{"formula": "PbTe3 (100) surface", "sg": "P4/nmm", "case": "thickness t = 8.9 Å", "xc": "r²SCAN+rVV10", "remark": "doubtful", "DOS near E_F (about ±0.2 eV) [states/eV per atom]": 0.374}
{"formula": "La4AuBr5", "sg": "C2/m", "xc": "HSEsol", "theoretical band gap E_g [eV]": 0.00}
{"formula": "HfCo4As2", "sg": "P42/mnm", "xc": "DFT (PBEsol)", "DOS near E_F (about ±0.4 eV) [states/eV per atom]": 1.067, "degree of spin polarisation around E_F [%]": -17.67, "shear modulus (VRH average) [GPa]": 87.46, "VRH Young's modulus [GPa]": 230.2, "elastic constant C11 [GPa]": 279.3, "elastic constant C12 [GPa]": 187.4}
{"formula": "RuPdAs", "sg": "F-43m", "xc": "DFT-LDA", "DOS near E_F (about ±0.4 eV) [states/eV per atom]": 0.504}
{"formula": "Sc6NiZn5", "sg": "Cmmm", "xc": "r²SCAN+rVV10", "DOS near E_F (about ±0.4 eV) [states/eV per atom]": 0.671}
{"formula": "BaTiAsPO8", "sg": "P3", "xc": "SevenNet-l3i5 (machine-learned potential)", "polycrystalline shear wave velocity [km/s]": 2.616, "elastic Debye temperature θ_D [K]": 352.7}
{"formula": "Sc3CoAu2", "sg": "P4/mmm", "case": "Zn at the Au position (Zn_Au), x_Zn = 12.5%", "xc": "hybrid DFT (HSE06)", "remark": "doubtful", "net μ_spin per cell [Bohr magnetons]": 2.352}
{"formula": "La8GeSe4S3", "sg": "R-3m", "case": "neutral Se vacancy (V_Se) (site 1 of 2), 32-atom cell, chemical potentials of the pure elements", "xc": "DFT (r2SCAN)", "formation enthalpy [eV]": 4.68}